First-principles data

- GaRh3Y2Si4 (#115): r²SCAN Bader partial charge averaged over Y sites 1.76 e, Bader partial charge averaged over Rh sites -1.53 e, Bader partial charge averaged over Ga sites 0.10 e, Bader partial charge averaged over Si sites 0.24 e
- La3TiAs5 (P63/mcm): r²SCAN principal EFG component V_zz at the La site -6.72 ×10²¹ V/m², asymmetry parameter of the electric field gradient at La 0.78, magnitude of C_Q(La) 33.4 MHz, highest zero-field quadrupole resonance frequency of the La nuclei 6.71 MHz, principal EFG component V_zz at the Ti site -2.83 ×10²¹ V/m², asymmetry parameter of the electric field gradient at Ti 0.00
- Na4Yb2SiP4 (Cc): r²SCAN plasma energy ħω_p 0.63 eV, Fermi velocity v_F (rms) 1.18 ×10⁵ m/s, resistivity–mean free path product (ρλ) 304 ×10⁻¹⁶ Ω m², lowest Drude plasma frequency 0.49 eV, largest principal value of ω_p 0.71 eV, ρλ product along the best axis 256 ×10⁻¹⁶ Ω m²
- GeTe3 (Pmm2): r²SCAN+rVV10 mean atomic volume 30.1 Å^3/atom
- Nb2K4OS10 (#29): r²SCAN+SOC hole-band spin splitting 0.00 meV, spin-splitting coefficient α_VB 0.07 eV Å, conduction-electron spin splitting 0.00 meV
- PuNiKBr6 (#163): r²SCAN+U principal EFG component V_zz at the K site -0.55 ×10²¹ V/m², asymmetry parameter of the electric field gradient at K 0.15, magnitude of C_Q(K) 0.797 MHz, highest zero-field quadrupole resonance frequency of the K nuclei 0.400 MHz, principal EFG component V_zz at the Ni site -0.095 ×10²¹ V/m², asymmetry parameter of the electric field gradient at Ni 0.80
- PtRh3Sr2Sb4 (#115): r²SCAN small-sphere absorption in water over the 400–700 nm range 29 μm²/μm³, small-sphere absorption in water over the 700–1350 nm range 7.3 μm²/μm³
- MnCs3H5 (#140): r²SCAN electron effective mass 5.90 m₀